V2Sn2S7Se (space group P3m1, #156), +2% uniaxial strain parallel to [11-20] / PBE+D3(BJ) / lattice parameter a: 3.500 Å / c-axis lattice parameter: 22.38 Å / ρ: 4.439 g/cc / average nearest-neighbour interatomic distance: 2.468 Å / minimum distance from Sn to its nearest neighbors: 2.532 Å / distance from Sn to its farthest first-shell neighbor: 2.552 Å
B7N4P3 (space group R3m), -0.75% biaxial strain in the (0001) plane / DFT-PBEsol / lattice parameter a: 2.820 Å / c-axis lattice parameter: 49.51 Å / ρ: 3.282 g/cc / average nearest-neighbour interatomic distance: 1.651 Å / minimum distance from P to its nearest neighbors: 1.812 Å / distance from P to its farthest first-shell neighbor: 1.974 Å